Simulation summary

[GGA-PBEsol] Ca2CoAg (P4/mmm), (001) plane strained biaxially by +1%: theoretical energy gap = 0.0 eV
[GGA-PBEsol] Pd3Cu3Sn2 (R-3m): theoretical energy gap = 0.0 eV
[GGA-PBE] CdSiAs2 (R3m), (0001) biaxial strain, ε∥ = +2.4%, ε⊥ = 0: theoretical energy gap = 0.0 eV; vs experiment: unstrained CdSiAs2 (I-42d): band gap 1.6 eV
[DFT-LDA] HfTaN2 (P-6m2), pressure: 8 GPa: theoretical energy gap = 0.0 eV
[GGA-PBEsol] Zr2Ti3N5 (R-3m), (0001) plane strained biaxially by -3%: theoretical energy gap = 0.0 eV
[HSE06@PBE] AlB3N4 (Imm2), pressure: 6 GPa: theoretical energy gap = 3.2 eV
[GGA-PBEsol] TaRuO4 (P2_1/c), [001] axis strained uniaxially by +3.6%: theoretical energy gap = 0.0 eV
[HSE06@PBE] MgCl2 (P4_2/mnm), (001) biaxial strain, ε∥ = +2%, ε⊥ = 0: theoretical energy gap = 5.8 eV; vs experiment: unstrained MgCl2 (R-3m): band gap 9.2 eV